{"formula": "fcc silver(001) surface", "case": "10.4 Å thick", "xc": "SCC-DFTB (tight binding)", "γ_surf [J/m^2]": 1.20, "measured": "Ag (Fm-3m): mean surface energy 1.14 J/m²"}
{"formula": "TiNbRu2(110) surface", "sg": "P4/mmm", "case": "4.3 Å thick", "xc": "MACE-MPA-0 (machine-learned potential)", "γ_surf [J/m^2]": 2.12}
{"formula": "Lu", "sg": "P63/mmc", "case": "(0001) surface, 10.7 Å film", "xc": "GGA-PBEsol", "γ_surf [J/m^2]": 1.28}
{"formula": "NaAlGe(100) surface", "sg": "P4/nmm", "case": "8.4 Å thick", "xc": "GGA-PBE", "γ_surf [J/m^2]": 0.55}
{"formula": "CoAgIr(100) surface", "sg": "Imm2", "case": "4.0 Å thick", "xc": "GGA-PBE", "remark": "doubtful: it includes the strain energy of another functional's geometry", "γ_surf [J/m^2]": 2.29}
{"formula": "Mg2Cd2HgS5(11-20) surface", "sg": "R3m", "case": "8.2 Å thick", "xc": "PET-MAD-S 1.6 (machine-learned potential)", "γ_surf [J/m^2]": 0.48}
{"formula": "rock-salt scandium nitride(001) surface", "case": "6.8 Å thick", "xc": "GGA-PBEsol", "γ_surf [J/m^2]": 1.47}
{"formula": "face-centered cubic aluminum(001) surface", "case": "4.0 Å thick", "xc": "DFT-LDA", "γ_surf [J/m^2]": 1.16, "measured": "Al (Fm-3m): mean surface energy 1.08 J/m² (polycrystal)"}